At the r2SCAN on HSE06 geometries level, C on Si's site next to Cl on C's site in 4H-SiC [P63mc] (4H polytype, charge 0, spin 1/2, on the hexagonal site of C and the quasi-cubic site of Si, about Cs symmetry, nucleus: C with 4 Si at 1.83 to 1.89 Å, 1.83 Å from the atom with the most spin) (remark: in a test radical the isotropic part was over 25% off the all-electron value) shows a carbon-13 contact hyperfine coupling of 30.8 MHz and a b(¹³C) (where A∥ = a + 2b) of 1.97 MHz. According to PBEsol on HSE06 geometries, a Be_C center in C [Fd-3m, no. 227] (charge -1, spin 1/2, about C3v symmetry, nucleus: C with 4 C at 1.53 to 1.55 Å, 2.41 Å from the atom with the most spin, mean of 3 alike) has a carbon-13 contact hyperfine coupling of 18.8 MHz, a b(¹³C) (where A∥ = a + 2b) of 4.66 MHz and a site spin magnetisation (Voronoi-cell integration) of 0.034 electrons.